First-principles data

According to PET-OMat-S (machine-learned potential), Zn2NiMnTe4 [No. 25] (+2% biaxial strain in the (001) plane, other dimensions held) has an elastic strain energy of 6.330 meV per atom and an average in-plane stress (σ_xx + σ_yy)/2 (tensile > 0) of 1.724 GPa.

According to PBEsol, AuIrLi [No. 74] (-3.6% uniaxial strain along [100]) (remark: doubtful) has an elastic strain energy of 20.21 meV per atom.

At the r2SCAN level, NiCoSi4 [No. 166] (-0.75% uniaxial strain along [11-20]) (remark: doubtful: it includes the strain energy of another functional's geometry) shows an elastic strain energy of -0.755 meV per atom.

According to LDA, a sheet of Mo3WS8 (+1.6% biaxial strain in its plane) has an elastic strain energy of 7.366 meV per atom and an avg. in-plane σ_2D (tension > 0) of 2.754 N/m.

At the Stillinger-Weber (force field) level, ordered HgS0.5Te0.5 [No. 156] (+2% biaxial strain in the (0001) plane) shows an elastic strain energy of 5.471 meV per atom and an average in-plane stress (σ_xx + σ_yy)/2 (tensile > 0) of 1.537 GPa.

According to PBE, ordered Ge0.5Si0.5S2 [No. 82] (+3% uniaxial strain along [001], other dimensions held) has an elastic strain energy of 2.104 meV per atom and a uniaxial stress (tension positive) of 1.211 GPa.

According to r2SCAN, AlGa2As2Sb [No. 44] (-0.75% uniaxial strain along [100]) has an elastic strain energy of 0.510 meV per atom and a uniaxial stress (tension positive) of -0.834 GPa.

At the MACE-MPA-0 (machine-learned potential) level, InNi6As [No. 123] (-1.5% biaxial strain in the (001) plane, other dimensions held) shows an elastic strain energy of 6.829 meV per atom and an average in-plane stress (σ_xx + σ_yy)/2 (tensile > 0) of -6.156 GPa.

At the PET-OMat-S (machine-learned potential) level, AlGaIn2O6 [No. 187] (-2.25% biaxial strain in the (0001) plane, other dimensions held) shows an elastic strain energy of 15.89 meV per atom and an average in-plane stress (σ_xx + σ_yy)/2 (tensile > 0) of -10.26 GPa.

According to TPSS, Al2NP [No. 160] (-2.4% biaxial strain in the (0001) plane) has an elastic strain energy of 12.24 meV per atom and an average in-plane stress (σ_xx + σ_yy)/2 (tensile > 0) of -5.490 GPa.

According to PBE, Zr2SnCGe2 [No. 119] (-1.5% biaxial strain in the (001) plane) (remark: doubtful) has an elastic strain energy of 2.170 meV per atom.

At the PBE level, BC2N [P2221] (-1.6% biaxial strain in the (010) plane) shows an elastic strain energy of 9.280 meV per atom and an average in-plane stress (σ_xx + σ_yy)/2 (tensile > 0) of -16.18 GPa.

At the PET-MAD-S 1.6 (machine-learned potential) level, HfWO4 [P4/mmm] (+3% biaxial strain in the (110) plane, other dimensions held) shows an elastic strain energy of 37.95 meV per atom and an average in-plane stress (σ_xx + σ_yy)/2 (tensile > 0) of 18.61 GPa.

According to PET-OMat-S (machine-learned potential), aluminum antimonide (AlSb) [No. 63] (+3% uniaxial strain along [010], other dimensions held) has an elastic strain energy of 3.994 meV per atom and a uniaxial stress (tension positive) of 1.705 GPa.

At the PET-MAD-S 1.6 (machine-learned potential) level, VNbN2 [No. 156] (+2% uniaxial strain along [1-100]) shows an elastic strain energy of 1.644 meV per atom and a uniaxial stress (tension positive) of 2.343 GPa.

At the MACE-MPA-0 (machine-learned potential) level, I2O5 [P21/c] (-1.5% biaxial strain in the (010) plane) shows an elastic strain energy of 1.179 meV per atom and an average in-plane stress (σ_xx + σ_yy)/2 (tensile > 0) of -0.770 GPa.

At the rigid-ion Morse (force field) level, SnGe2SiO8 [No. 12] (+1% uniaxial strain along [001]) shows an elastic strain energy of 0.924 meV per atom and a uniaxial stress (tension positive) of 3.023 GPa.

According to PBEsol, a sheet of Bi5SbS9 (+2% biaxial strain in its plane) has an elastic strain energy of 5.921 meV per atom and an avg. in-plane σ_2D (tension > 0) of 1.717 N/m.

At the revPBE+D3(BJ) level, selenium (Se) [No. 152] (-2.25% biaxial strain in the (0001) plane, other dimensions held) shows an elastic strain energy of 4.127 meV per atom and an average in-plane stress (σ_xx + σ_yy)/2 (tensile > 0) of -1.725 GPa.

According to PBE, SnGeSi4N8 [No. 6] (+1.2% uniaxial strain along [100]) has an elastic strain energy of 0.976 meV per atom and a uniaxial stress (tension positive) of 2.319 GPa.

At the MACE-MPA-0 (machine-learned potential) level, NiSc [Pm-3m] (-3% biaxial strain in the (001) plane) shows an elastic strain energy of 17.77 meV per atom and an average in-plane stress (σ_xx + σ_yy)/2 (tensile > 0) of -5.887 GPa.

At the PET-MAD-S 1.6 (machine-learned potential) level, ordered Ga0.5Al0.5P [No. 156] (+1.6% uniaxial strain along [0001]) shows an elastic strain energy of 2.620 meV per atom and a uniaxial stress (tension positive) of 2.592 GPa.

According to GFN1-xTB (tight binding), beta-Si3N4 [P63/m] (+1.6% biaxial strain in the (11-20) plane) has an elastic strain energy of 6.139 meV per atom and an average in-plane stress (σ_xx + σ_yy)/2 (tensile > 0) of 5.345 GPa.

According to PET-OMat-S (machine-learned potential), L12 Pt3Ag [Pm-3m] (+0.5% biaxial strain in the (110) plane) has an elastic strain energy of 0.706 meV per atom and an average in-plane stress (σ_xx + σ_yy)/2 (tensile > 0) of 1.422 GPa.